Computed values

At the DFT-PBE level, a (100)-cut slab of Sn (approximately 12 Å thick) shows an a-axis lattice constant of 3.227 Å, a b lattice parameter of 6.053 Å, a mean nearest-neighbor separation of 3.026 Å and a vertical distance between the top and bottom atoms of 8.419 Å.
According to DFT-PBE, the Sc_Ti defect (3-fold site) in Ti8C5 [R-3m, No. 166] (substituted fraction x = 1/16) has an a-axis lattice constant of 6.163 Å, a lattice parameter c of 14.94 Å, an average of the 3 shortest interatomic distances from the doping site of 2.252 Å and a volumetric strain based on volume per atom of 1.381 %.